formula & symmetry & case & theory & result \\
\hline
Al$_3$Cu$_4$ & I4/mmm, tetragonal & -1% uniaxial strain along [001] & PBEsol & density of electronic states g(E) within roughly 0.2 eV on either side of the Fermi level 0.192 states/eV per atom; elastic strain energy 0.574 meV atom⁻¹ \\
Hf$_2$S$_2$Se$_4$Ta & Cm, monoclinic & - & r²SCAN+SOC & density of electronic states g(E) within roughly 0.2 eV on either side of the Fermi level 0.307 states/eV per atom \\
Se$_3$Ta$_2$ & P2$_1$/m, monoclinic & +1.5% uniaxial strain along [100] & OFR2 & density of electronic states g(E) within roughly 0.2 eV on either side of the Fermi level 0.419 states/eV per atom \\
HgSnZr$_2$ & P4/mmm, tetragonal & - & PBEsol & density of electronic states g(E) within roughly 0.2 eV on either side of the Fermi level 0.741 states/eV per atom; mean magnitude of the group velocity on the Fermi surface 4.159 10⁵ m/s \\